Relaxed structures from a DFT study of these cases:
- a Si dangling bond (backed by three Si) with added OH near the interface of HfSiO4 on Si(001)
- a Si dangling bond (backed by three Si) near the interface of HfSiO4 on Si(001)

They can include metastable forms and reference structures, such as a clean host or a free molecule. Learned potentials proposed many of the starting structures, and made any amorphous part.

A periodic cell (H4Hf19O89Si123), relaxed in r2SCAN:
235
Lattice="10.8885 0 0 0 10.8885 0 -1.2979 0.0441 32.6726" pbc="T T T"
O 9.25 1.441 0.131
O 1.21 3.951 0.052
O 3.598 6.825 0.065
Si 0.25 5.233 0.45
Si 4.831 5.782 0.433
Si 5.632 10.253 0.428
Si 8.105 2.507 0.626
Si 7.439 8.661 0.609
Si 10.354 0.358 0.679
Si 2.284 2.897 0.736
Si 2.554 7.933 0.717
Si 9.329 4.192 1.722
Si 6.482 1.246 1.755
Si 6.458 6.886 1.782
Si 3.846 9.543 1.838
Si 3.848 4.161 1.895
Si 9.194 9.58 1.87
Si 1.046 1.426 2.032
Si 1.106 6.736 2.051
Si 5.196 2.697 3.14
Si 7.893 5.503 3.078
Si 2.473 0.011 3.216
Si 10.563 8.186 3.211
Si 7.86 0.036 3.268
Si 10.584 2.859 3.277
Si 5.13 8.167 3.266
Si 2.51 5.441 3.375
Si 6.567 4.101 4.486
Si 3.811 1.399 4.566
Si 9.228 1.439 4.588
Si 9.196 6.832 4.556
Si 1.086 9.54 4.556
Si 6.504 9.547 4.61
Si 1.083 4.115 4.674
Si 3.827 6.844 4.681
Si 5.151 0.04 5.949
Si 10.618 0.049 5.903
Si 7.883 2.785 5.941
Si 5.221 5.446 5.927
Si 2.448 2.725 5.971
Si 10.581 5.505 5.95
Si 2.43 8.212 5.973
Si 7.868 8.184 5.954
Si 1.077 1.372 7.324
Si 6.523 1.411 7.289
Si 3.825 4.115 7.284
Si 9.243 4.13 7.322
Si 6.533 6.815 7.333
Si 1.059 6.853 7.308
Si 3.794 9.575 7.331
Si 9.255 9.571 7.268
Si 7.889 0.035 8.629
Si 2.446 5.482 8.629
Si 2.436 0.033 8.702
Si -0.282 2.755 8.674
Si 5.178 2.772 8.651
Si 7.894 5.475 8.704
Si -0.285 8.224 8.652
Si 5.158 8.194 8.678
Si 3.829 1.425 10.007
Si 9.22 1.388 10.019
Si 1.108 4.128 10.011
Si 3.775 6.833 10.03
Si 9.258 6.87 10.024
Si 1.068 9.547 10.048
Si 6.548 9.566 10.018
Si 6.516 4.111 10.055
Si -0.312 0.025 11.371
Si 5.19 0.068 11.353
Si 7.854 2.72 11.412
Si 2.499 2.792 11.372
Si -0.257 5.507 11.351
Si 5.146 5.489 11.395
Si 2.425 8.186 11.417
Si 7.901 8.21 11.403
Si 1.109 1.397 12.629
Si 9.249 4.139 12.657
Si 6.505 6.857 12.742
Si 3.833 9.602 12.685
Si 6.489 1.372 12.832
Si 3.835 4.133 12.812
Si 1.062 6.824 12.8
Si 9.24 9.575 12.796
Si -0.216 2.786 13.923
Si 2.442 0.054 14.008
Si 7.851 5.426 14.038
Si 5.196 8.314 14.084
Si 5.155 2.755 14.233
Si 2.462 5.494 14.165
Si -0.31 8.192 14.163
Si 7.856 10.888 14.2
Si 9.332 1.468 15.278
Si 1.073 4.06 15.421
Si 9.096 6.842 15.427
Si 3.865 6.933 15.424
Si 1.166 9.568 15.421
Si 3.671 1.39 15.51
Si 6.608 4.078 15.569
Si 6.538 9.52 15.683
Si -0.124 0.211 16.6
Si -0.496 5.315 16.575
Si 5.586 5.918 16.61
Si 8.371 2.973 16.787
Si 2.768 8.511 16.826
Si 4.903 10.8 16.831
Si 2.022 2.46 16.899
Si 7.325 7.548 16.873
O 9.37 4.211 17.244
O 0.895 1.294 17.377
O 3.872 9.632 17.537
H 9.97 10.361 17.612
O 0.317 6.197 17.669
O 4.768 5.668 17.995
O 5.343 0.834 18.122
O 8.209 2.045 18.09
O 2.138 8.153 18.3
O 2.383 2.973 18.392
O 7.597 7.498 18.498
H 5.067 5.233 18.803
Hf 0.591 7.154 19.317
O 3.134 0.623 19.635
Si 4.763 0.986 19.619
O -0.318 0.436 19.834
O 9.907 8.544 19.764
Hf 8.827 1.708 19.949
Hf 3.204 9.387 19.9
Hf 1.495 2.071 19.978
O 9.806 5.871 20.004
O -0.132 3.243 20.142
O 7.497 0.372 20.295
O 5.065 2.425 20.272
O 4.131 7.712 20.252
O 1.266 9.198 20.32
O 8.308 3.624 20.442
O 4.33 5.016 20.39
O 1.919 6.211 20.359
Hf 8.231 7.269 20.363
Si -0.236 9.824 20.502
O 5.189 10.514 20.468
Si 9.7 4.374 20.718
Si 3.466 6.334 20.837
O 2.662 3.139 21.126
Si 4.207 3.559 21.092
O 7.588 8.97 21.267
Si 6.612 10.346 21.441
O 7.037 6.196 21.655
O 1.368 0.929 21.894
O 9.326 1.638 22.098
O 3.153 9.755 22.066
O -0.628 9.88 22.064
O 9.942 4.715 22.294
O 9.28 7.344 22.347
O 3.535 6.503 22.421
O 6.903 0.562 22.646
O 4.882 3.828 22.568
O 5.729 9.233 22.608
Si 2.649 0.287 22.727
O 3.814 1.348 22.943
Si 8.015 1.657 23.116
Si 9.647 6.019 23.222
Hf 7.332 7.989 23.196
Hf -0.196 0.373 23.314
Hf 6.544 5.017 23.343
Hf 4.109 8.179 23.32
O 7.354 3.106 23.367
O 5.722 6.949 23.89
O 2.057 7.998 24.036
O 8.238 5.886 24.061
O 1.834 10.893 24.115
O 0.033 6.17 24.179
O 8.894 0.98 24.347
Hf 4.543 2.655 24.258
O 7.83 9.127 24.662
Si 1.325 6.811 24.887
O 5.668 1.266 25.026
O -0.25 10.006 24.961
O 5.613 4.359 25.186
O 2.425 5.66 25.226
O 3.977 9.191 25.155
O 2.973 3.099 25.367
Hf 1.732 9.419 25.732
Hf 8.849 10.313 25.797
Si 2.503 4.391 26.228
O 0.939 7.668 26.208
Si 5.9 1.071 26.592
Si 4.527 9.237 26.684
O 7.442 0.681 26.928
O -1.06 1.172 26.949
O 1.044 4.287 26.952
O 5.645 8.126 27.058
O 5.071 10.69 27.098
Hf 5.696 4.402 27.231
O 1.203 10.626 27.222
O 5.583 2.47 27.301
O 8.969 9.167 27.407
O 3.572 4.613 27.459
O 3.152 9.08 27.51
O 7.616 4.692 27.741
Si 0.205 0.774 27.817
O 1.128 2.015 28.395
Si 5.798 7.635 28.623
Hf 8.407 1.095 28.684
O 5.189 6.128 28.66
Hf 0.589 4.089 28.798
O 9.561 3.197 28.901
Si 8.468 8.887 28.908
O 3.534 0.842 29.046
Si 8.638 4.59 28.993
O 7.381 7.672 29.001
O -0.934 5.603 29.064
O -0.59 0.299 29.183
O 5.239 3.794 29.542
O 7.838 10.263 29.472
Si 2.31 1.692 29.572
O 4.903 8.56 29.578
Hf 3.671 5.042 29.705
O 1.613 5.712 29.652
Hf 3.348 9.775 29.653
O 7.163 2.069 29.781
O -1.088 8.508 29.819
O 2.405 3.303 29.897
O 1.616 8.773 29.92
O 7.712 4.547 30.334
Si 6.538 3.393 30.429
Hf 0.172 7.017 30.398
O 1.58 0.668 30.606
Hf 0.198 10.101 30.737
O 3.855 10.265 31.548
O 3.982 5.387 31.591
O -0.962 6.108 31.719
H 6.568 8.299 31.914
O 6.101 3.189 31.963
O -1.04 10.799 32.038
O 0.402 8.427 32.054
H 1.692 2.236 32.32

A periodic cell (H4Hf19O89Si123), relaxed in r2SCAN:
235
Lattice="10.8885 0 0 0 10.8885 0 -1.2979 0.0441 32.6726" pbc="T T T"
O 9.254 1.435 0.132
O 1.221 3.942 0.054
O 3.604 6.822 0.068
Si 4.835 5.777 0.43
Si 5.636 10.248 0.434
Si 0.261 5.224 0.451
Si 8.111 2.505 0.626
Si 7.444 8.654 0.61
Si 10.356 0.353 0.685
Si 2.294 2.888 0.738
Si 2.558 7.929 0.716
Si 9.341 4.182 1.726
Si 6.492 1.238 1.759
Si 6.467 6.876 1.782
Si 3.854 9.531 1.844
Si 3.859 4.152 1.896
Si 9.2 9.571 1.874
Si 1.056 1.416 2.034
Si 1.117 6.727 2.053
Si 5.206 2.688 3.143
Si 7.905 5.493 3.079
Si 10.573 8.175 3.213
Si 2.482 10.889 3.22
Si 7.869 0.027 3.273
Si 10.596 2.848 3.283
Si 5.14 8.152 3.271
Si 2.521 5.43 3.378
Si 6.583 4.087 4.488
Si 3.824 1.386 4.569
Si 9.243 1.423 4.594
Si 9.209 6.819 4.558
Si 1.099 9.525 4.56
Si 6.517 9.532 4.614
Si 1.098 4.102 4.678
Si 3.842 6.826 4.69
Si 10.634 0.031 5.91
Si 7.897 2.77 5.946
Si 5.24 5.426 5.934
Si 5.164 0.025 5.953
Si 2.463 2.709 5.976
Si 10.595 5.49 5.954
Si 2.444 8.197 5.978
Si 7.883 8.168 5.958
Si 1.097 1.353 7.331
Si 6.54 1.392 7.293
Si 3.848 4.089 7.293
Si 9.261 4.113 7.327
Si 1.076 6.835 7.314
Si 6.554 6.796 7.339
Si 9.274 9.55 7.274
Si 3.81 9.558 7.337
Si 7.907 0.015 8.63
Si 2.472 5.464 8.627
Si 2.455 0.013 8.714
Si -0.262 2.738 8.675
Si 5.195 2.741 8.667
Si 7.916 5.456 8.715
Si -0.268 8.201 8.664
Si 5.177 8.174 8.681
Si 3.852 1.387 10.035
Si 9.241 1.367 10.017
Si 1.139 4.106 10.004
Si 3.798 6.812 10.035
Si 9.282 6.846 10.044
Si 6.569 9.543 10.019
Si 6.534 4.09 10.06
Si 1.089 9.522 10.058
Si 7.876 2.697 11.408
Si 2.518 2.775 11.379
Si -0.207 5.484 11.355
Si 5.165 5.468 11.402
Si 2.451 8.16 11.428
Si 7.914 8.192 11.413
Si -0.293 10.892 11.373
Si 5.212 10.901 11.383
Si 1.134 1.369 12.629
Si 9.297 4.106 12.634
Si 3.864 9.533 12.734
Si 6.516 1.342 12.829
Si 3.851 4.118 12.821
Si 1.108 6.797 12.824
Si 6.523 6.832 12.755
Si 9.259 9.555 12.799
Si -0.201 2.746 13.926
Si 2.476 0.036 14.007
Si 7.919 5.413 13.992
Si 5.178 2.73 14.213
Si 2.503 5.47 14.218
Si -0.28 8.174 14.157
Si 5.196 8.214 14.173
Si 7.876 10.866 14.207
Si 9.35 1.441 15.299
Si 1.074 4.034 15.418
Si 9.125 6.832 15.417
Si 1.191 9.558 15.407
Si 3.691 1.384 15.512
Si 6.669 4.066 15.472
Si 3.894 6.828 15.613
Si 6.544 9.509 15.685
Si -0.096 0.186 16.612
Si -0.482 5.302 16.579
Si 5.735 5.81 16.701
Si 8.371 2.972 16.773
Si 2.76 8.509 16.842
Si 4.908 10.789 16.839
Si 2.028 2.451 16.897
Si 7.354 7.567 16.855
O 9.375 4.203 17.239
O 0.922 1.27 17.395
O 3.865 9.63 17.546
H 10.013 10.321 17.624
O 0.329 6.179 17.681
O 5.338 0.832 18.125
O 8.184 2.057 18.084
O 5.669 5.111 18.168
O 2.08 8.197 18.304
O 2.366 3 18.384
O 7.619 7.573 18.478
H 5.059 5.273 18.907
Hf 0.534 7.194 19.308
O 3.11 0.65 19.616
Si 4.74 1.014 19.61
O -0.363 0.473 19.836
O 9.871 8.58 19.77
Hf 8.785 1.746 19.948
Hf 3.162 9.427 19.905
Hf 1.457 2.089 19.959
O 9.761 5.9 19.987
O -0.163 3.273 20.123
O 5.024 2.463 20.246
O 4.081 7.723 20.181
O 7.457 0.408 20.298
O 4.205 5.06 20.304
Hf 8.189 7.294 20.347
O 1.228 9.253 20.322
O 1.836 6.283 20.405
O 8.279 3.653 20.454
Si -0.277 9.864 20.505
O 5.153 10.547 20.478
Si 9.674 4.404 20.705
Si 3.397 6.386 20.829
Si 4.157 3.604 21.043
O 2.62 3.16 21.11
O 7.551 8.997 21.259
Si 6.58 10.374 21.439
O 6.99 6.233 21.647
O 1.342 0.95 21.884
O 9.294 1.672 22.104
O 3.126 9.772 22.063
O -0.67 9.915 22.068
O 9.932 4.747 22.279
O 9.248 7.369 22.332
O 3.538 6.545 22.404
O 4.843 3.889 22.513
O 5.698 9.255 22.607
Si 2.624 0.312 22.719
O 6.878 0.574 22.655
O 3.796 1.368 22.92
Si 7.981 1.678 23.12
Si 9.626 6.046 23.208
Hf 7.31 8.015 23.187
Hf -0.222 0.407 23.314
Hf 6.511 5.051 23.323
Hf 4.094 8.209 23.337
O 7.287 3.115 23.364
O 5.702 6.977 23.898
O 8.214 5.902 24.04
O 2.039 8.019 24.033
O 1.815 0.033 24.11
Hf 4.544 2.685 24.213
O 0.005 6.204 24.173
O 8.866 1.008 24.352
O 7.814 9.146 24.656
Si 1.302 6.834 24.884
O 5.643 1.296 25.02
O -0.268 10.034 24.956
O 5.592 4.391 25.169
O 2.4 5.68 25.217
O 3.952 9.22 25.164
O 2.979 3.126 25.333
Hf 1.711 9.443 25.728
Hf 8.829 10.33 25.796
Si 2.497 4.403 26.21
O 0.921 7.692 26.205
Si 5.881 1.098 26.584
Si 4.507 9.266 26.692
O 7.421 0.692 26.922
O 1.04 4.284 26.938
O 9.81 1.183 26.951
O 5.631 8.158 27.058
O 5.045 10.723 27.093
Hf 5.687 4.427 27.212
O 1.181 10.635 27.226
O 5.586 2.498 27.299
O 3.563 4.624 27.444
O 8.957 9.182 27.404
O 3.136 9.1 27.52
O 7.607 4.714 27.73
Si 0.185 0.785 27.822
O 1.114 2.022 28.396
O 5.174 6.144 28.645
Si 5.785 7.651 28.618
Hf 8.387 1.102 28.681
Hf 0.58 4.098 28.785
O 9.549 3.211 28.889
Si 8.456 8.896 28.904
Si 8.627 4.604 28.982
O 7.369 7.681 28.993
O 3.527 0.853 29.05
O -0.942 5.616 29.054
O -0.609 0.311 29.189
O 5.232 3.808 29.545
O 7.821 10.27 29.47
Si 2.299 1.701 29.571
O 1.604 5.72 29.641
O 4.891 8.571 29.581
Hf 3.663 5.049 29.698
Hf 3.336 9.786 29.661
O 7.153 2.08 29.783
O -1.1 8.513 29.817
O 2.394 3.312 29.891
O 1.606 8.776 29.92
O 7.704 4.561 30.325
Si 6.531 3.407 30.429
Hf 0.164 7.02 30.393
O 1.571 0.667 30.599
Hf 0.187 10.101 30.733
O 3.978 5.389 31.584
O 3.849 10.268 31.557
O -0.955 6.099 31.718
H 6.574 8.294 31.915
O 6.108 3.197 31.966
O -1.041 10.791 32.044
O 0.402 8.424 32.054
H 1.704 2.227 32.322

A periodic cell (H4Hf19O89Si123), relaxed in r2SCAN:
235
Lattice="10.8885 0 0 0 10.8885 0 -1.2979 0.0441 32.6726" pbc="T T T"
O 9.257 1.444 0.131
O 1.222 3.951 0.054
O 3.606 6.83 0.065
Si 0.261 5.232 0.449
Si 4.837 5.785 0.426
Si 5.636 10.256 0.43
Si 8.113 2.513 0.623
Si 7.446 8.664 0.609
Si 10.359 0.362 0.683
Si 2.296 2.896 0.737
Si 2.559 7.936 0.712
Si 9.341 4.191 1.724
Si 6.493 1.248 1.756
Si 6.468 6.885 1.78
Si 3.855 9.54 1.841
Si 3.861 4.162 1.894
Si 9.202 9.581 1.873
Si 1.057 1.425 2.034
Si 1.118 6.736 2.051
Si 5.209 2.698 3.142
Si 7.906 5.503 3.079
Si 2.484 0.011 3.22
Si 10.576 8.186 3.212
Si 7.871 0.038 3.271
Si 10.597 2.858 3.281
Si 5.141 8.163 3.268
Si 2.523 5.441 3.377
Si 6.583 4.098 4.489
Si 3.826 1.397 4.568
Si 9.244 1.435 4.594
Si 9.211 6.83 4.556
Si 1.101 9.537 4.56
Si 6.518 9.543 4.612
Si 1.099 4.113 4.677
Si 3.843 6.838 4.689
Si 10.635 0.044 5.91
Si 7.899 2.782 5.946
Si 5.241 5.439 5.936
Si 5.166 0.037 5.952
Si 2.465 2.722 5.975
Si 10.597 5.503 5.952
Si 2.446 8.21 5.979
Si 7.885 8.181 5.956
Si 1.099 1.367 7.331
Si 6.541 1.405 7.294
Si 3.847 4.102 7.294
Si 9.263 4.127 7.327
Si 1.077 6.847 7.315
Si 6.557 6.811 7.339
Si 3.813 9.571 7.337
Si 9.274 9.563 7.274
Si 7.908 0.029 8.632
Si 2.471 5.477 8.631
Si 2.458 0.028 8.713
Si -0.26 2.753 8.676
Si 5.197 2.756 8.667
Si 7.919 5.471 8.715
Si -0.268 8.215 8.664
Si 5.181 8.189 8.681
Si 3.853 1.404 10.035
Si 9.242 1.383 10.016
Si 1.136 4.122 10.012
Si 3.802 6.826 10.034
Si 9.284 6.861 10.047
Si 6.57 9.558 10.025
Si 6.536 4.107 10.059
Si 1.091 9.536 10.055
Si -0.29 0.019 11.369
Si 5.213 0.035 11.387
Si 7.878 2.716 11.407
Si 2.522 2.791 11.382
Si -0.21 5.499 11.367
Si 5.167 5.483 11.405
Si 2.455 8.175 11.424
Si 7.915 8.204 11.418
Si 1.134 1.386 12.628
Si 9.287 4.124 12.648
Si 3.862 9.551 12.731
Si 6.517 1.37 12.832
Si 3.856 4.133 12.827
Si 1.121 6.812 12.824
Si 6.522 6.846 12.762
Si 9.264 9.572 12.795
Si -0.197 2.764 13.926
Si 2.472 0.05 14.006
Si 7.901 5.421 14.017
Si -0.267 8.194 14.146
Si 5.18 2.753 14.231
Si 2.515 5.486 14.227
Si 5.194 8.237 14.169
Si 7.882 10.892 14.195
Si 9.355 1.46 15.297
Si 1.081 4.046 15.42
Si 9.147 6.847 15.398
Si 1.191 9.574 15.412
Si 3.688 1.393 15.512
Si 6.647 4.088 15.531
Si 3.909 6.85 15.623
Si 6.549 9.542 15.664
Si -0.1 0.201 16.617
Si -0.475 5.316 16.576
Si 5.77 5.894 16.742
Si 8.378 2.985 16.778
Si 7.408 7.63 16.823
Si 2.762 8.522 16.845
Si 4.908 10.8 16.835
Si 2.03 2.46 16.901
O 9.378 4.221 17.238
O 0.916 1.285 17.407
O 3.873 9.638 17.543
H 10.006 10.336 17.626
O 0.337 6.194 17.675
O 5.338 0.844 18.122
O 8.198 2.062 18.084
O 5.787 5.518 18.327
O 2.082 8.209 18.307
O 2.377 3.003 18.388
O 7.693 7.665 18.437
H 5.055 5.242 18.904
Hf 0.533 7.201 19.31
O 3.105 0.646 19.611
Si 4.734 1.011 19.607
O -0.36 0.47 19.841
O 9.876 8.579 19.783
Hf 3.164 9.423 19.911
Hf 8.786 1.742 19.951
Hf 1.448 2.078 19.952
O 9.751 5.899 19.967
O -0.168 3.269 20.108
O 5.014 2.462 20.241
O 4.076 7.719 20.19
O 7.451 0.409 20.293
O 4.175 5.034 20.285
Hf 8.176 7.296 20.316
O 1.231 9.251 20.331
O 8.274 3.651 20.448
O 1.829 6.284 20.407
Si -0.274 9.861 20.516
O 5.149 10.544 20.471
Si 9.67 4.405 20.689
Si 3.395 6.374 20.823
Si 4.138 3.591 21.046
O 2.604 3.142 21.117
O 7.547 8.993 21.242
Si 6.577 10.37 21.431
O 6.983 6.233 21.633
O 1.339 0.943 21.884
O 9.29 1.672 22.104
O 3.128 9.772 22.065
O -0.674 9.916 22.077
O 9.938 4.747 22.26
O 9.243 7.364 22.308
O 3.545 6.527 22.399
O 4.834 3.888 22.508
O 5.697 9.249 22.598
Si 2.624 0.311 22.72
O 6.877 0.565 22.651
O 3.796 1.368 22.918
Si 7.975 1.674 23.117
Si 9.625 6.046 23.188
Hf 7.312 8.011 23.171
Hf -0.223 0.41 23.317
Hf 6.507 5.053 23.306
Hf 4.094 8.2 23.328
O 7.274 3.11 23.356
O 5.706 6.974 23.891
O 8.214 5.897 24.021
O 2.04 8.017 24.023
O 1.815 0.033 24.112
Hf 4.55 2.684 24.211
O 0.003 6.209 24.155
O 8.861 1.007 24.351
O 7.821 9.138 24.643
Si 1.3 6.832 24.871
O 5.645 1.291 25.015
O -0.268 10.036 24.957
O 5.592 4.391 25.162
O 2.395 5.675 25.206
O 3.954 9.212 25.157
O 2.983 3.124 25.33
Hf 1.712 9.44 25.724
Hf 8.825 10.325 25.79
Si 2.497 4.403 26.203
O 0.919 7.688 26.194
Si 5.881 1.095 26.581
Si 4.507 9.262 26.685
O 7.419 0.688 26.92
O 9.809 1.181 26.947
O 1.041 4.284 26.933
O 5.633 8.158 27.055
O 5.042 10.721 27.087
Hf 5.687 4.427 27.204
O 1.182 10.631 27.224
O 5.585 2.497 27.292
O 3.563 4.628 27.437
O 8.954 9.179 27.4
O 3.136 9.096 27.513
O 7.606 4.715 27.724
Si 0.185 0.783 27.816
O 1.113 2.022 28.39
O 5.175 6.143 28.641
Si 5.785 7.651 28.615
Hf 8.387 1.102 28.676
Hf 0.58 4.099 28.779
O 9.549 3.212 28.883
Si 8.456 8.896 28.902
O 3.525 0.853 29.045
Si 8.627 4.606 28.976
O 7.369 7.681 28.993
O -0.942 5.617 29.05
O -0.609 0.311 29.184
O 5.23 3.808 29.541
O 7.822 10.271 29.466
Si 2.298 1.702 29.565
O 1.603 5.722 29.637
O 4.891 8.571 29.576
Hf 3.664 5.051 29.693
Hf 3.337 9.787 29.656
O 7.153 2.081 29.778
O -1.1 8.515 29.814
O 2.393 3.314 29.885
O 1.607 8.779 29.916
O 7.703 4.562 30.319
Si 6.531 3.409 30.424
Hf 0.164 7.022 30.389
O 1.57 0.671 30.596
Hf 0.187 10.104 30.73
O 3.977 5.394 31.579
O 3.85 10.272 31.552
O -0.955 6.104 31.716
H 6.577 8.304 31.914
O 6.11 3.202 31.962
O -1.039 10.798 32.042
O 0.403 8.428 32.051
H 1.705 2.236 32.32

A periodic cell (H4Hf19O89Si123), relaxed in HSE06:
235
Lattice="10.8885 0 0 0 10.8885 0 -1.2979 0.0441 32.6726" pbc="T T T"
O 1.209 3.94 0.094
O 3.605 6.821 0.101
O 9.257 1.429 0.161
Si 4.832 5.774 0.449
Si 0.255 5.223 0.476
Si 5.63 10.247 0.459
Si 8.114 2.499 0.64
Si 7.435 8.657 0.644
Si 10.355 0.347 0.711
Si 2.554 7.926 0.733
Si 2.286 2.888 0.765
Si 9.337 4.18 1.743
Si 6.492 1.236 1.773
Si 6.461 6.873 1.803
Si 3.855 4.152 1.915
Si 3.851 9.526 1.865
Si 9.194 9.572 1.901
Si 1.051 1.413 2.059
Si 1.112 6.728 2.072
Si 7.901 5.491 3.094
Si 5.205 2.685 3.155
Si 10.568 8.175 3.231
Si 2.481 10.885 3.238
Si 7.863 0.028 3.291
Si 10.59 2.847 3.299
Si 5.136 8.148 3.287
Si 2.518 5.43 3.393
Si 6.58 4.084 4.498
Si 3.823 1.384 4.58
Si 9.238 1.424 4.608
Si 9.205 6.815 4.57
Si 1.096 9.523 4.573
Si 6.512 9.53 4.625
Si 1.095 4.101 4.69
Si 3.838 6.825 4.704
Si 10.631 0.03 5.917
Si 5.238 5.423 5.94
Si 5.161 0.022 5.961
Si 2.461 2.708 5.982
Si 7.893 2.77 5.955
Si 10.592 5.489 5.961
Si 2.44 8.196 5.988
Si 7.88 8.166 5.965
Si 1.095 1.351 7.333
Si 6.537 1.39 7.298
Si 3.846 4.087 7.295
Si 9.258 4.112 7.331
Si 1.073 6.833 7.319
Si 6.551 6.793 7.343
Si 9.272 9.548 7.277
Si 3.807 9.557 7.342
Si 7.906 0.014 8.629
Si 2.47 5.463 8.626
Si 2.451 0.012 8.714
Si -0.264 2.735 8.674
Si 5.192 2.74 8.666
Si 7.913 5.454 8.716
Si -0.271 8.201 8.663
Si 5.174 8.171 8.679
Si 3.848 1.387 10.03
Si 9.239 1.365 10.013
Si 1.138 4.103 9.998
Si 3.795 6.811 10.031
Si 9.279 6.845 10.039
Si 6.568 9.54 10.013
Si 6.532 4.087 10.057
Si 1.086 9.521 10.055
Si -0.209 5.481 11.342
Si 7.874 2.693 11.401
Si 2.517 2.774 11.371
Si 5.163 5.467 11.394
Si 2.449 8.159 11.421
Si 7.912 8.19 11.404
Si -0.295 10.891 11.367
Si 5.21 10.9 11.37
Si 1.133 1.369 12.619
Si 9.296 4.105 12.619
Si 6.522 6.831 12.742
Si 3.864 9.533 12.719
Si 6.513 1.337 12.817
Si 3.851 4.116 12.81
Si 1.104 6.792 12.808
Si 9.256 9.553 12.788
Si -0.204 2.747 13.91
Si 2.48 0.036 13.99
Si 7.918 5.411 13.974
Si -0.284 8.168 14.136
Si 5.179 2.729 14.197
Si 2.502 5.469 14.199
Si 5.198 8.216 14.153
Si 7.869 10.859 14.193
Si 9.341 1.438 15.275
Si 1.074 4.034 15.398
Si 9.119 6.829 15.398
Si 1.191 9.55 15.375
Si 3.694 1.385 15.495
Si 6.673 4.064 15.451
Si 3.893 6.835 15.581
Si 6.54 9.5 15.673
Si -0.098 0.178 16.567
Si -0.483 5.303 16.555
Si 5.725 5.807 16.664
Si 8.374 2.969 16.756
Si 7.351 7.556 16.847
Si 2.761 8.514 16.82
Si 4.905 10.789 16.825
Si 2.022 2.442 16.87
O 9.378 4.2 17.203
O 0.925 1.255 17.332
O 3.859 9.636 17.524
H 10.023 10.319 17.593
O 0.314 6.18 17.664
O 5.336 0.823 18.116
O 8.199 2.069 18.076
O 5.603 5.072 18.105
O 2.085 8.197 18.278
O 2.342 2.98 18.363
O 7.628 7.557 18.466
H 5.042 5.276 18.866
Hf 0.549 7.192 19.286
O 3.123 0.656 19.617
Si 4.752 1.017 19.604
O -0.359 0.473 19.823
O 9.887 8.577 19.759
Hf 8.792 1.75 19.941
Hf 3.173 9.433 19.892
Hf 1.476 2.102 19.967
O 9.777 5.902 19.989
O -0.151 3.273 20.132
O 5.034 2.467 20.236
O 4.088 7.73 20.152
O 7.459 0.419 20.298
O 4.232 5.071 20.306
Hf 8.205 7.299 20.339
O 1.241 9.256 20.297
O 8.299 3.658 20.45
O 1.859 6.286 20.376
Si -0.262 9.865 20.489
O 5.163 10.553 20.473
Si 9.689 4.408 20.706
Si 3.413 6.397 20.811
Si 4.18 3.614 21.037
O 2.644 3.174 21.101
O 7.557 9 21.25
Si 6.59 10.378 21.434
O 7.015 6.243 21.65
O 1.352 0.957 21.88
O -0.646 9.917 22.049
O 9.298 1.666 22.101
O 3.134 9.78 22.056
O 9.944 4.755 22.277
O 9.258 7.374 22.327
O 3.545 6.578 22.382
O 4.861 3.889 22.509
O 5.709 9.257 22.602
Si 2.628 0.314 22.714
O 6.89 0.57 22.655
O 3.788 1.375 22.932
Si 7.99 1.676 23.117
Si 9.636 6.054 23.201
Hf 7.32 8.017 23.178
Hf -0.218 0.404 23.304
Hf 6.532 5.05 23.322
Hf 4.106 8.218 23.343
O 7.302 3.114 23.36
O 5.713 6.978 23.884
O 8.228 5.908 24.035
O 2.056 8.016 24.046
O 1.811 10.916 24.096
Hf 4.541 2.695 24.215
O 0.016 6.213 24.163
O 8.878 1.006 24.347
O 7.834 9.135 24.654
Si 1.304 6.838 24.889
O 5.636 1.312 25.027
O -0.267 10.043 24.951
O 5.604 4.392 25.165
O 2.393 5.683 25.234
O 3.948 9.226 25.177
O 2.983 3.14 25.337
Hf 1.706 9.449 25.725
Hf 8.83 10.328 25.796
Si 2.499 4.407 26.222
O 0.912 7.7 26.198
Si 5.882 1.105 26.586
Si 4.494 9.281 26.706
O 7.417 0.685 26.92
O 9.801 1.18 26.968
O 1.05 4.277 26.954
O 5.611 8.17 27.074
O 5.037 10.739 27.094
Hf 5.691 4.432 27.215
O 1.173 10.651 27.212
O 5.603 2.505 27.302
O 8.955 9.19 27.414
O 3.57 4.625 27.45
O 3.125 9.121 27.531
O 7.608 4.72 27.74
Si 0.179 0.783 27.832
O 1.102 2.018 28.414
Si 5.77 7.657 28.628
Hf 8.383 1.099 28.683
O 5.168 6.146 28.651
Hf 0.575 4.096 28.795
O 9.545 3.21 28.89
Si 8.452 8.899 28.91
Si 8.625 4.598 28.989
O 7.354 7.696 28.995
O 3.512 0.849 29.078
O -0.945 5.606 29.072
O -0.612 0.305 29.195
O 7.825 10.272 29.478
Si 2.284 1.696 29.589
O 5.235 3.815 29.561
O 4.875 8.566 29.593
Hf 3.662 5.043 29.714
O 1.595 5.714 29.658
Hf 3.328 9.787 29.689
O 7.154 2.081 29.785
O -1.11 8.507 29.828
O 2.385 3.308 29.897
O 1.594 8.786 29.935
O 7.705 4.554 30.331
Si 6.535 3.402 30.438
Hf 0.152 7.013 30.411
O 1.557 0.666 30.616
Hf 0.172 10.097 30.749
O 3.963 5.385 31.601
O 3.844 10.265 31.584
O -0.954 6.092 31.743
O 6.122 3.187 31.975
H 6.568 8.301 31.95
O 0.406 8.415 32.065
O -1.042 10.778 32.076
H 1.685 2.232 32.34
